| compound | symmetry | theory | result |
|---|---|---|---|
| CdI2-type NiTe2 | - | DFT-r2SCAN | plasma energy (a) 4.8 eV; plasma energy (c) 4.5 eV |
| L21 YPd2In | - | DFT-r2SCAN | plasma energy 5.9 eV; root mean square Fermi speed 0.73 ×10⁶ m/s; coupling weighted logarithmic mean phonon energy 7.1 meV; coupling weighted root mean square phonon energy 9.4 meV; lambda times mean square phonon energy 55 meV²; phonon energy below which half of lambda lies 6.9 meV |
| tetragonal niobium telluride (Nb2Te) | P4/nmm | DFT-r2SCAN | plasma energy (a) 2.7 eV; plasma energy (c) 1.5 eV |
| hexagonal aluminum boride (AlB2) | P6/mmm | DFT-r2SCAN | plasma energy 9.2 eV; root mean square Fermi speed 1.53 ×10⁶ m/s; coupling weighted logarithmic mean phonon energy 47 meV; coupling weighted root mean square phonon energy 58 meV; lambda times mean square phonon energy 1600 meV²; phonon energy below which half of lambda lies 53 meV |
| CaPdIn2 | Cmcm | DFT-r2SCAN | plasma energy (a) 4.8 eV; plasma energy (b) 4.2 eV; plasma energy (c) 5.6 eV |
| trigonal Zr10Ge6C | P-31m | DFT-r2SCAN | plasma energy (a) 1.8 eV; plasma energy (c) 3.2 eV |
| tetragonal Ti-Mn-Pt compound Ti2MnPt | P4/mmm | DFT-r2SCAN | plasma energy 4.7 eV; root mean square Fermi speed 0.43 ×10⁶ m/s; states of both spins at Fermi level 0.64 per eV per atom; electron phonon coupling lambda 0.51; transport electron phonon coupling 0.56; phonon energy below which half of the transport coupling lies 10 meV |
| hP12-WB2 | P63/mmc | DFT-r2SCAN | plasma energy 5.7 eV; root mean square Fermi speed 0.71 ×10⁶ m/s; states of both spins at Fermi level 0.23 per eV per atom; electron phonon coupling lambda 0.36; transport electron phonon coupling 0.39; phonon energy below which half of the transport coupling lies 21 meV |
| L11 PtCu | R-3m | DFT-r2SCAN | plasma energy 7.2 eV; root mean square Fermi speed 0.85 ×10⁶ m/s; states of both spins at Fermi level 0.37 per eV per atom; electron phonon coupling lambda 0.16; transport electron phonon coupling 0.16; phonon energy below which half of the transport coupling lies 16 meV |
| tetragonal Ti-Ga compound TiGa2 | I4_1/amd | DFT-r2SCAN | plasma energy 3.5 eV; root mean square Fermi speed 0.49 ×10⁶ m/s; states of both spins at Fermi level 0.29 per eV per atom; electron phonon coupling lambda 0.21; transport electron phonon coupling 0.23; phonon energy below which half of the transport coupling lies 21 meV |
| monoclinic Cu-Al compound CuAl | P2_1/m | DFT-r2SCAN | plasma energy 6.2 eV; root mean square Fermi speed 0.97 ×10⁶ m/s; states of both spins at Fermi level 0.21 per eV per atom; electron phonon coupling lambda 0.23; transport electron phonon coupling 0.23; phonon energy below which half of the transport coupling lies 19 meV |
| tetragonal niobium boride (Nb3B2) | P4/mbm | DFT-r2SCAN | plasma energy 4.7 eV; root mean square Fermi speed 0.63 ×10⁶ m/s; states of both spins at Fermi level 0.27 per eV per atom; electron phonon coupling lambda 0.21; transport electron phonon coupling 0.20; phonon energy below which half of the transport coupling lies 29 meV |
| tetragonal Mn-Co-Al compound MnCo2Al3 | P4/mmm | DFT-PBEsol | plasma energy (carriers by spin, each) 2.4 eV; states at Fermi level (carriers by spin, each) 0.22 per eV per atom; electron phonon coupling lambda (carriers by spin, each) 0.20; transport electron phonon coupling (carriers by spin, each) 0.21 |
| Ti3SnC2 MAX phase | - | PBEsol + SOC | plasma energy 3.9 eV; root mean square Fermi speed 0.46 ×10⁶ m/s; coupling weighted logarithmic mean phonon energy 34 meV; coupling weighted root mean square phonon energy 45 meV; lambda times mean square phonon energy 440 meV²; phonon energy below which half of lambda lies 34 meV |
| cubic Hf4CN3 | Pm-3m | DFT-r2SCAN | plasma energy 7.5 eV; root mean square Fermi speed 0.99 ×10⁶ m/s; coupling weighted logarithmic mean phonon energy 27 meV; coupling weighted root mean square phonon energy 41 meV; lambda times mean square phonon energy 1100 meV²; phonon energy below which half of lambda lies 20 meV |
| tetragonal Ti-Pt compound TiPt8 | I4/mmm | PBEsol + SOC | plasma energy 4.7 eV; root mean square Fermi speed 0.36 ×10⁶ m/s; states of both spins at Fermi level 0.96 per eV per atom; electron phonon coupling lambda 0.32; transport electron phonon coupling 0.33; phonon energy below which half of the transport coupling lies 14 meV |